SevenNet-0 (machine-learned potential) predicts that monoclinic Zr4O4TeS3 (space group Cm) (remark: doubtful: it includes the strain energy of another functional's geometry) has an enthalpy of formation of -2.3 eV per atom.

PET-OMat-S (machine-learned potential) gives tetragonal RuPtNi3Al5 (space group P4mm) an enthalpy of formation of -0.7 eV per atom.

HSE06 predicts that monoclinic Y6SiTe3S2 (space group C2/m) (remark: doubtful: it includes the strain energy of another functional's geometry) has an enthalpy of formation of -1.7 eV per atom.

HSE06 predicts that monoclinic Hf2CoSi2 (space group C2/m) (remark: doubtful: it includes the strain energy of another functional's geometry) has an enthalpy of formation of -0.8 eV per atom.

N12 gives trirutile lithium hexafluorogermanate (remark: doubtful: it includes the strain energy of another functional's geometry) an enthalpy of formation of -2.8 eV per atom.

AM05 gives hexagonal SrPt3Si2 (space group P6/mmm) an enthalpy of formation of -0.9 eV per atom.

rev-vdW-DF2 predicts that orthorhombic B3PN2 (space group Cmcm) has an enthalpy of formation of -0.7 eV per atom.

r2SCAN gives monoclinic Hf2CoAu (space group P21/m) an enthalpy of formation of -0.4 eV per atom.

optPBE-vdW predicts that monoclinic In4PAsBiSb (space group Pm) has an enthalpy of formation of -0.1 eV per atom.

PET-MAD-S 1.6 (machine-learned potential) gives tetragonal IrIn2 (space group I4/mcm) an enthalpy of formation of -0.2 eV per atom.

HSE06 predicts that hexagonal Ru9Ir (space group P-6m2) has an enthalpy of formation of 0.0 eV per atom.

r2SCAN+rVV10 predicts that Ti3Ta2NbGe4 (space group Amm2) (remark: doubtful: it includes the strain energy of another functional's geometry) has an enthalpy of formation of -0.6 eV per atom.

PBEsol gives orthorhombic Ge2Te2S (space group Cmc21) an enthalpy of formation of -0.1 eV per atom.

r2SCAN+D3(BJ) predicts that a sheet of BiRhBr6 (space group C2) (1 layer) has an enthalpy of formation of -0.8 eV per atom.

r2SCAN gives monoclinic Mg2Cd4SeS4Te (space group Cm) an enthalpy of formation of -1.0 eV per atom.

optPBE-vdW gives tetragonal Zn2SnSiAs4 (space group I-42m) (remark: doubtful: it includes the strain energy of another functional's geometry) an enthalpy of formation of -0.2 eV per atom.

r2SCAN predicts that Be2Hg8Se6TeS3 (space group C2) has an enthalpy of formation of -0.3 eV per atom.

r2SCAN+rVV10 gives hexagonal Nb3Zr3GeSi2 (space group P-62m) (remark: doubtful: it includes the strain energy of another functional's geometry) an enthalpy of formation of -0.5 eV per atom.

WC gives SnGe2SiSe7S (space group P1) (remark: doubtful: it includes the strain energy of another functional's geometry) an enthalpy of formation of -0.3 eV per atom.

rVV10 gives monoclinic LiScI4 (space group C2/m) an enthalpy of formation of -1.6 eV per atom.

SevenNet-l3i5 (machine-learned potential) gives orthorhombic Mn2PtNi9 (space group Cmmm) an enthalpy of formation of -0.1 eV per atom.

SevenNet-l3i5+D3(BJ) (machine-learned potential) predicts that X1-lanthanum monosilicate has an enthalpy of formation of -3.4 eV per atom.

HSE06 predicts that monoclinic Cu2Co2TiSnSe8 (space group C2/m) has an enthalpy of formation of -0.6 eV per atom.

r2SCAN+rVV10 predicts that Co4NiPtAl6 (space group C2/m) has an enthalpy of formation of -0.6 eV per atom.

HSE06 gives monoclinic Pb6Se5Te (space group C2/m) (remark: doubtful: it includes the strain energy of another functional's geometry) an enthalpy of formation of -0.6 eV per atom.

r2SCAN+SOC gives trigonal HfZrAsP (space group P-3m1) (remark: doubtful: it includes the strain energy of another functional's geometry) an enthalpy of formation of -1.4 eV per atom.

SOGGA gives hexagonal ZrPdAg (space group P63/mmc) (remark: doubtful: it includes the strain energy of another functional's geometry) an enthalpy of formation of -0.4 eV per atom.

HSE06 predicts that hexagonal V2IrC (space group P63/mmc) (remark: doubtful: it includes the strain energy of another functional's geometry) has an enthalpy of formation of -0.7 eV per atom.

N12 gives orthorhombic Pt2Cu (space group Pnma) (remark: doubtful: it includes the strain energy of another functional's geometry) an enthalpy of formation of -0.1 eV per atom.

SevenNet-0 (machine-learned potential) gives tetragonal MnFe2Ni3 (space group P4/nmm) an enthalpy of formation of 0.0 eV per atom.

BEEF-vdW predicts that tetragonal V5MnRu4 (space group P4/mmm) (remark: doubtful: it includes the strain energy of another functional's geometry) has an enthalpy of formation of -0.2 eV per atom.

r2SCAN gives tetragonal Pt7Ga2Sn (space group I4/mmm) an enthalpy of formation of -0.5 eV per atom.